Simulation summary

According to TASK, trigonal Mg2Hg3ZnS6 (P3m1, No. 156) has a hole mass (harmonic mean over directions) of 0.493 m_e. At the PET-OMat-S (machine-learned potential) level, orthorhombic W2Mo2CrC5 (Amm2, No. 38) shows a lowest optical phonon at the zone centre (negative if imaginary) of 99.38 cm⁻¹. According to DFT (r2SCAN), Zr2GeC MAX phase (ε_biax = +2.25% in the (0001) plane, all other strains zero) has a mean distance to the nearest neighbour of 2.488 Å, a shortest distance from C to its first shell of neighbours of 2.343 Å and a longest distance from C to its first shell of neighbours of 2.343 Å. According to MACE-MPA-0 (machine-learned potential), tetragonal Ni2Pd2GeSi (P4/mmm, No. 123) has a formation energy of -0.40 eV/atom. At the DFT-PBEsol level, monoclinic BaAg2GeSSe3 (Cm, No. 8) shows a formation energy of -0.72 eV/atom. According to MACE-MPA-0 (machine-learned potential), Ni3FeS4 (I-42m) has a lowest optical phonon at the zone centre (negative if imaginary) of -75.35 cm⁻¹. According to r2SCAN+rVV10, monoclinic TiSnPtTe6 (Cm, No. 8) (ε_biax = -3.6% in the (010) plane, all other strains zero) has a density of states within about 0.2 eV of the Fermi level of 0.183 states/eV per atom, an energy relative to the unstrained cell of 18.55 meV/atom and a mean in-plane stress, positive in tension of -3.049 GPa. According to MS-PBEl, triclinic LaNiO4 (P-1, No. 2) (remark: doubtful: it includes the strain energy of another functional's geometry) has a formation energy of -1.66 eV/atom. According to DFT (r2SCAN), orthorhombic PdCoCu4 (Pmmm, No. 47) has a calculated band gap of 0.00 eV. According to hybrid DFT (HSE06), orthorhombic HgZn3S2Se2 (Pmm2, No. 25) has a calculated smallest direct gap of 1.635 eV, a shear modulus (Hill average) of 26.70 GPa, a Young's modulus (Hill average) of 70.40 GPa, a Poisson's ratio (Hill average) of 0.318, a longitudinal speed of sound in a polycrystal of 4.229 km/s and a transverse speed of sound in a polycrystal of 2.183 km/s. At the DFT (r2SCAN) level, monoclinic Li2AlGaTe4 (Pc, No. 7) shows a volume of 30.1 Å³/atom. According to DFT (r2SCAN), rhombohedral CdHfO3 (R-3, No. 148) (constrained to the CaHfO3 lattice) has a shear modulus (Hill average) of 47.10 GPa, a Young's modulus (Hill average) of 127.3 GPa, an elastic constant C11 of 267.7 GPa, an elastic constant C12 of 139.8 GPa and an elastic constant C13 of 83.44 GPa.